Simulation summary

Compound & Space group & System & Method & Remark & Result \\
\hline
trigonal RuCo₂Ni & #156 & neutral ruthenium-on-cobalt antisite defect (next to 9 Co and 3 Ru), 36-atom cell & r²SCAN & - & average DOS within approximately ±0.4 eV of the Fermi level 1.034 states/eV per atom; electron spin polarization in an energy window around E_F -28.42 %; total magnetic moment per cell 37.19 μB; largest single-site spin moment (m_max) 1.991 μB \\
tetragonal Y₃Zn₂Ga & #123 & neutral zinc vacancy, 24-atom cell & HSE12s & - & average DOS within approximately ±0.4 eV of the Fermi level 0.652 states/eV per atom \\
monoclinic SrCa₂Zn₂ & #12 & barium dopant on a strontium site, 1 in 5 & r²SCAN & - & a 4.438 Å; lattice parameter b 16.63 Å; c-axis lattice parameter 4.354 Å; average of the 2 shortest interatomic distances from the doping site 3.505 Å; relative variation of the volume per atom 0.958 % \\
cubic RhZnSn & #216 & - & PBEsol & - & volume 18 Å³ per atom \\
(0 1 0) monoclinic InGa₂P₂Sb surface & #8 & 6.2 Å film & PBEsol+D3 & - & computed VBM–CBM gap 0.4 eV \\
rhombohedral NaAlSnPbO₆ & #146 & - & WC & - & harmonic average of the effective mass of holes over crystal directions 3.101 m_0 \\
rhombohedral LaB₂C & #166 & - & SOGGA & - & formation energy from the elements -0.4 eV per atom \\
NbZn2Al & P4/mmm & neutral Al-on-Zn antisite, 32-atom cell, from the pure elements & PET-OMat-S (machine-learned potential) & - & formation enthalpy -0.2 eV \\
pyrite-type PdN₂ & - & - & PBEsol+DMFT & - & largest screened d-shell local moment in the paramagnetic phase 0.015 μB; instantaneous d-shell moment (maximum over sites) 1.030 μB \\
Sr2ZnAsBi & P21/m & neutral Zn-on-Sr antisite (3-fold site), 30-atom cell & r²SCAN & - & computed largest energy gap near the Fermi level 0.536 eV; computed highest occupied to lowest unoccupied eigenvalue gap 0.536 eV \\
(1 1 0) tetragonal MgNiN surface & #123 & 6.6 Å film & HSE06 & doubtful & magnetization M 0.3 μB/atom \\
Ba₄PtP & - & (001)-cut slab, about 10 Å thick (on the ordered crystal's own axes), with Rh for the outermost Pt & HSE06 & - & magnetization M 0.1 μB/atom \\